Calculated properties

Compound  Space group  System  Functional  Result
niobium gallium carbide MAX phase  P6₃/mmc  Cd_{Ga}, 1 in every 8 substituted  HSE06  density of states N(E) averaged over approximately EF ± 0.4 eV 0.322 states/eV per atom
PdAuSnSb  P3m1  -  r2SCAN  density of states N(E) averaged over approximately EF ± 0.2 eV 0.371 states/eV per atom; average vF 9.118 10⁵ m/s
monoclinic IrRu₄Ni₃  P2/m  -  HSE12  cell volume per atom 12.4 Å^3/atom
face-centered cubic ruthenium  -  (110) facet, d_slab = 8.0 Å  SevenNet-l3i5 (machine-learned potential)  surface energy γ 2.99 J/m²